With r2SCAN, we obtain for Heusler Co2MnSi a cohesive energy of 4.83 eV per atom.

With r2SCAN, we obtain for tetragonal cerium dicarbide (space group I4/mmm) a cohesive energy of 6.72 eV per atom.

Calculations on portlandite (hydrated lime) with r2SCAN yield a cohesive energy of 4.50 eV per atom. As measured, it has a cohesive energy of 2097.9 kJ/mol (298 K, enthalpy of atomisation at 298.15 K).

Calculations on monoclinic B2S3 (space group P21/c) (on the r2SCAN+rVV10 structure) with diffusion Monte Carlo yield a cohesive energy of 4.66 eV per atom. In experiments on B2S3 (phase not stated), the cohesive energy is 4.4 eV per atom (heats of formation).

With r2SCAN+rVV10, we obtain for spinel tricobalt tetrasulfide a cohesive energy of 4.46 eV per atom.

Calculations on ThCr2Si2-type BaPd2As2 (space group I4/mmm) with r2SCAN+rVV10 yield a cohesive energy of 4.29 eV per atom.

With r2SCAN, we obtain for C14 HfMn2 (space group P63/mmc) a cohesive energy of 4.49 eV per atom.

Calculations on double perovskite barium zinc tungstate with r2SCAN yield a cohesive energy of 5.76 eV per atom.

Calculations on half-Heusler yttrium platinum antimonide with r2SCAN yield a cohesive energy of 5.46 eV per atom.

Calculations on hexagonal PtSn with r2SCAN+rVV10 yield a cohesive energy of 5.41 eV per atom.

Calculations on hexagonal FeGe (space group P6/mmm) with r2SCAN yield a cohesive energy of 4.26 eV per atom.

With r2SCAN+rVV10, we obtain for β-K3AlF6 (space group I4/m) a cohesive energy of 4.66 eV per atom.

Calculations on α-MoSi2 (space group I4/mmm) with r2SCAN yield a cohesive energy of 5.46 eV per atom.

With r2SCAN+rVV10, we obtain for Al (space group Fm-3m) a cohesive energy of 3.74 eV per atom. Experimentally, it has a cohesive energy of 326 kJ/mol (fcc, heat of atomization).

Calculations on Li2SiO3 (lithium metasilicate) (space group Cmc21) with r2SCAN yield a cohesive energy of 5.46 eV per atom.

With r2SCAN, we obtain for dioptase (CuSiO3·H2O) a cohesive energy of 4.77 eV per atom.